DFT results

crystal & symmetry & system & method & remark & result \\
\hline
wurtzite gallium mononitride & - & point defect Si_{N}, net spin 1 μB at charge 0 and 0 μB at charge -1 & HSE06 hybrid DFT & from an extrapolated curve; such barriers missed their lab check, and real ones can be far lower & classical barrier for hole capture at charge state -1 (configuration-coordinate diagram) 0.89 eV \\
reaction Mo(CH3)Cp2Cl* → MoCp2Cl* + CH3* on Mo(110) & - & - & rev-vdW-DF2 & this method missed its lab check; the barrier may be far too high, as the path may not begin at the reactant's lowest pose; no saddle was found on the path & Ea along the proposed path (from the adsorbed reactant) 0.46 eV \\
bare W(110) & - & reaction MoCl5 → MoCl4* + Cl* at a full inhibitor layer of pyrrole (bound by pyrrole → C4H4N* + ½ H2; 4.7 per nm²), 1.48 nm² cell, gas at 10 Pa & transition-state theory on r²SCAN+rVV10 & not checked against measurements; each molecule is taken to wait as the bound ion; from a constrained structure, not a true saddle; the adsorbed precursor is ionized, so this holds only at about one per cell; the top may be a constrained point on the way into the layer; with estimated vibrations & base-10 logarithm of the Arrhenius A factor for reaction from the adsorbed precursor state in s⁻¹ at 400 °C 11.4; log10 of the surface reaction rate constant relative to the adsorbed state, k in s⁻¹, T = 400 °C 0.2 \\
Li2 Sb1 & P-62c, No. 190 & r2SCAN structure & PBEsol + Boltzmann transport with a constant mean free path & not checked against measurements & orbital magnetoresistance with the field perpendicular to the current (three-axis average, field × mean free path = 100 T nm) 1.8 %; orbital magnetoresistance with the field perpendicular to the current (three-axis average, field × mean free path = 1000 T nm) 50 %; orbital magnetoresistance with field parallel to current (average of three axes, B times mean free path = 100 T nm) 0.85 %; orbital magnetoresistance with field parallel to current (average of three axes, B times mean free path = 1000 T nm) 20 % \\
F-covered Ir(111) (8.8 F atoms per nm² on the terrace) & - & etch step *IrF3 + *F → IrF4(g) (the Ir is an adatom, and takes F from the terrace), 1.02 nm² cell & RPBE//r²SCAN+rVV10 & not checked against measurements & ΔE_rxn before desorption of the products 0.74 eV; ΔEr to the lowest-energy adsorbed product found 0.66 eV \\
InAs (indium monoarsenide) & F-43m, No. 216 & Lomer edge dislocation, Burgers vector 1/2⟨110⟩, line along ⟨110⟩, glide plane (001), core structure: 5/7 ring, dipole array with cores 21 Å apart & r2SCAN meta-GGA & not checked against measurements; the cell has little or no gap, so it may not be converged; the crystal between the cell's cores is strongly sheared & min. bond angle (As core) 93 degrees; upper limit of the bond-angle range at the As core 127 degrees \\
α-cristobalite SiO2(101) with 4.9 single silanols per nm² & - & reaction O-TaCl4* + GeH4 → O-TaHCl3* + GeH3Cl (ligand swap with a co-reactant; following O-H* + TaCl5 → O-TaCl4* + HCl; the grafted Ta is bonded to one O and one OH of the surface), 1.63 nm² cell & HSE06-D3(BJ)//r²SCAN+rVV10 & not checked against measurements & adsorption energy before reaction (negative if bound) -0.37 eV; overall reaction energy, from separated reactants to separated products 0.75 eV; reaction energy for the lowest-energy site found, between separated reactants and separated products 0.64 eV; reaction energy ΔE, separated reactants → adsorbed products (before desorption) 0.29 eV; desorption energy E_des (gaseous product) 0.46 eV \\
CH2CHCH2 adlayer on the Si-terminated PtSi(011) surface (axes b < a < c) & - & 1.58 nm² cell & RPBE//rev-vdW-DF2 & not checked against measurements; the surface itself rearranges; a forced packing, past saturation & mean formation energy per adsorbate at 8.2 per nm², against CH4(g) and H2(g) 4.35 eV; mean formation energy per adsorbate at 8.9 per nm², against CH4(g) and H2(g) 4.68 eV \\
antipolar orthorhombic (Pbca) HfO2 with Te on 12.5% of the cation sites & - & stress-free, one quasi-random Hf28Te4O64 cell & r²SCAN+rVV10 & not checked against measurements & short lattice constant of the pseudocubic cell 5.036 angstrom; intermediate edge length of the pseudocubic cell 5.082 angstrom; length of the longest pseudocubic cell edge 5.260 angstrom \\
the sublimation Ga2(C4H7O3)2(Me)4(s) → Ga2(C4H7O3)2(Me)4(g) (C4H7O3 has SMILES COC(=O)C(C)[O-]) & - & molecular crystal, space group P21/c, 2 formula units per primitive cell & rev-vdW-DF2 & this method missed its lab check on differences between like compounds; this functional's sublimation energies depend on the pseudopotentials & ΔE_sub (static, no vibrations) 140.6 kJ mol⁻¹; ΔH_subl at T = 298 K 133.9 kJ mol⁻¹; rigid-molecule static sublimation energy (in-crystal molecular geometry) 145.3 kJ mol⁻¹; molecular relaxation energy (gas-phase minimum minus isolated molecule at its crystal geometry) -4.8 kJ mol⁻¹ \\
Al & Fm-3m & Co on Al's site at the intrinsic stacking fault on (111) & r2SCAN meta-GGA & not checked against measurements; the reference site may not be converged & segregation energy at the site closest to the fault plane (negative = bound) 0.087 eV; segregation energy at the lowest-energy site near the fault (negative = bound) -0.058 eV \\
amorphous In-Ga-Zn oxide (In:Ga:Zn = 1:2:1) & - & H atom (neighbours Zn at 1.94 Å (which has 4 O); nearest O at 2.18 and 2.59 Å) with the most spin in its sphere at interstitial H (charge 0; as H on metal; nearest metals Zn at 1.9 Å, Ga at 2.7 Å, Ga at 3.0 Å, Ga at 3.2 Å and Zn at 3.4 Å) & LAK on r²SCAN geometries & a learned potential made the glass; the structure isn't a minimum in HSE06; this form is never the stable one in HSE06 & Ns↑ − Ns↓ in the atom's PAW sphere 0.304 electrons \\